Simulation summary

Calculations on monoclinic Ge2N2O in Cc, no. 9 with r²SCAN yield a mean high-frequency relative permittivity of 3.993 and a long-wavelength index of refraction (isotropic average) of 1.998. Experimentally, Ge2N2O (phase not stated) has a refractive index of 1.8 (film, GeO2 layer nitrided by long ammonia anneal).
With EV93, we obtain for monoclinic ordered Sr2AsCl0.5Br0.5 in P2/m, no. 10 ((100) biaxial strain, ε_∥ = +2%, ε_⊥ = 0) a mean high-frequency relative permittivity of 5.017 and a long-wavelength index of refraction (isotropic average) of 2.240.